Simulation summary

When the band of the antisymmetric C-H stretch of CH2 bonded to C and N (2 modes per cell) at the reacting site after the step O-H* + Hf(NEtMe)4 → O-Hf(NEtMe)3* + HNEtMe on amorphous SiO2 with 4.1 OH per nm² (1.5 nm² cell) is calculated with rev-vdW-DF2 (remark: such values missed their lab check in r2SCAN+rVV10; one small patch, and a learned potential made the glass; the product may have lower forms), the harmonic wavenumber (intensity-weighted mean) is 2885 cm-1.

When the band of the umbrella of SiH3 bonded to Si (2 modes per cell) at the reacting site after the step Si2H6(g) → SiH3* + SiH3* (at an adatom and the nearest rest atom (bare Si and bare Si)) on clean Si(111)-2×2 with adatoms (1.5 nm² per periodic cell) is calculated with DFT-PBEsol (remark: the product may have lower forms), the harmonic wavenumber (intensity-weighted mean) is 807 cm-1.